Computed values

Crystal  Space group  Functional  Average bond length from Ga to its 5 closest atoms [Å]  Average bond length from Al to its 5 closest atoms [Å]
In3Al2GaZn3O12  Cm  DFT-PBE  1.977  1.892
Zn3Tl3AlGa2O12  Cm  DFT-PBE  1.984  1.903